DFT results

When Hf3C2N (space group P-3m1, trigonal) is calculated with r2SCAN, the density is 12.99 g/cm³, the energy above competing phases is 7 meV/atom, the cohesive energy is 7.94 eV/atom and the states at Fermi level is 0.15 per eV per atom.
We ran r2SCAN on beta-GaAlO3 and found that its density is 4.89 g/cm³, its energy above competing phases is 2 meV/atom and its cohesive energy is 5.69 eV/atom.
When K2C8(BH4) (space group R3m, rhombohedral) is calculated with PBEsol, the density is 1.70 g/cm³, the energy above competing phases is 5 meV/atom and the states at Fermi level is 0.19 per eV per atom.
When ZrCo2H4 (space group Fd-3m, cubic) is calculated with r2SCAN, the density is 6.66 g/cm³, the energy above competing phases is 202 meV/atom, the cohesive energy is 3.60 eV/atom and the states at Fermi level is 0.31 per eV per atom.